Simulation summary

GGA-PBE run on cubic Li₂AgPb (F4̄3m, #216) finished: density of states within about 0.2 eV of the Fermi energy = 0.276 states/eV per atom, ⟨v_F⟩ = 9.842 10⁵ m/s, direction-averaged ω_p = 6.145 eV, bulk resistivity × MFP, directional mean = 13.20 10⁻¹⁶ Ω m²